{"formula": "GaNi8Si15", "sg": "F-43m", "xc": "r2SCAN", "bulk modulus [GPa]": 163}
{"formula": "Ni(BF4)F", "sg": "P4/n", "xc": "r2SCAN+U", "bulk modulus [GPa]": 49}
{"formula": "Mg6Ca15Sb4As2S12", "sg": "C2/m", "xc": "r2SCAN+rVV10", "bulk modulus [GPa]": 49}
{"formula": "OsCoTaMg", "sg": "F-43m", "xc": "r2SCAN", "bulk modulus [GPa]": 192}
{"formula": "GaMgAgSe3", "sg": "Cm", "xc": "r2SCAN+rVV10", "bulk modulus [GPa]": 56}
{"formula": "Zn4Se3Br2", "sg": "I-4m2", "xc": "r2SCAN+rVV10", "bulk modulus [GPa]": 33}
{"formula": "Sn4CuS8", "sg": "F-43m", "xc": "r2SCAN", "bulk modulus [GPa]": 58}
{"formula": "K4O5S", "sg": "Cmc21", "xc": "r2SCAN+rVV10", "bulk modulus [GPa]": 28}
{"formula": "In6AgTl3Li2Se12", "sg": "C2/m", "xc": "r2SCAN+rVV10", "bulk modulus [GPa]": 52}
{"formula": "WTiN4H2", "sg": "Pm", "xc": "r2SCAN+rVV10", "bulk modulus [GPa]": 82}
{"formula": "UZnO4", "sg": "P2/c", "xc": "r2SCAN", "bulk modulus [GPa]": 94}
{"formula": "Sr2P", "sg": "R-3m", "xc": "r2SCAN", "bulk modulus [GPa]": 17}
{"formula": "Hf9RbN10", "sg": "P-6m2", "xc": "r2SCAN", "bulk modulus [GPa]": 216}
{"formula": "Cu3Ge", "sg": "Pm-3m", "xc": "r2SCAN", "bulk modulus [GPa]": 143}
{"formula": "HfCuKSe3", "sg": "Pnma", "xc": "r2SCAN", "bulk modulus [GPa]": 36}
{"formula": "Nd4TlTe3", "sg": "I4/mmm", "xc": "r2SCAN+rVV10", "bulk modulus [GPa]": 61}